{"compound": "bare TiN(100)", "system": "reaction GaMe3 → GaMe2* + Me* (GaMe3 = trimethylgallium) at a full inhibitor layer of aniline (bound by aniline → C6H6N* + ½ H2; 4.5 per nm²), 1.78 nm² cell, gas at 10 Pa", "method": "transition-state theory on rev-vdW-DF2//r2SCAN+rVV10", "remark": "not checked against measurements; from a constrained structure, not a true saddle; the product can fall back, so it assumes a further step that takes 1 s; with estimated vibrations", "common logarithm of the net per-site reaction rate in s⁻¹ at 150 °C, competition from other reactions ignored": -32.8, "common logarithm of the net per-site reaction rate in s⁻¹ at 250 °C, competition from other reactions ignored": -29.4, "common logarithm of the net per-site reaction rate in s⁻¹ at 350 °C, competition from other reactions ignored": -27.1}
{"compound": "clean W(110)", "system": "tetrakis(dimethylamido)hafnium adsorbed on a full inhibitor layer of aniline (bound by aniline → C6H6N* + ½ H2; 2.7 per nm²), 1.48 nm² cell", "method": "rev-vdW-DF2//r2SCAN+rVV10", "remark": "not checked against measurements", "molecular adsorption energy (negative if bound) [eV]": -0.82}
{"compound": "HfO2(-111) (monoclinic, hydroxylated, terminal OH 2.3/nm², bridging OH 2.3/nm²)", "system": "RuO4 adsorbed, 1.31 nm² cell", "method": "transition-state theory on rev-vdW-DF2//r2SCAN+rVV10", "remark": "not checked against measurements", "Arrhenius E_des for intact molecular desorption at 250 °C [eV]": 0.97, "log10 of the rate coefficient for molecular desorption in s⁻¹ at 150 °C": 6.2, "log10 of the rate coefficient for molecular desorption in s⁻¹ at 250 °C": 8.5, "log10 of the rate coefficient for molecular desorption in s⁻¹ at 350 °C": 10.0, "log10 of the rate coefficient for molecular desorption in s⁻¹ at 450 °C": 11.0}
{"compound": "native oxide of tungsten, modeled as amorphous WO3 with 4.1 OH per nm²", "system": "reaction [C2H5O]* + MoCl5 → Cl* + [C2H5O]MoCl4 at a full inhibitor layer of ethanol (bound by EtOH + OH* → C2H5O* + H2O; 3.4 per nm²), less one molecule per cell,, 1.46 nm² cell", "method": "rev-vdW-DF2//r2SCAN+rVV10", "remark": "not checked against measurements; a higher saddle may lie on the way; a lower path may exist; an unconfirmed saddle; one patch of a glass that a learned potential made", "transition-state energy referenced to the reactants at infinite separation [eV]": 0.91, "ΔE‡ (from the adsorbed state) [eV]": 1.77}